DFT results

According to PBE0-D3(BJ)//ωB97X-D3(BJ), gaseous PtI3⁺ (triplet, rearranged, cation of: platinum triiodide) (remark: the singlet is spin-contaminated, so the true gap is probably about twice this; a ground state's spin is unsure) has an electronic energy of the singlet relative to the triplet of 0.04 eV.
At the PBE0-D3(BJ)//ωB97X-D3(BJ) level, gaseous TaEtCl2 (name: dichloro(ethyl)tantalum) (remark: the singlet is spin-contaminated, so the true gap may differ much; a ground state's spin is unsure) shows an electronic energy of the singlet relative to the triplet of 0.10 eV.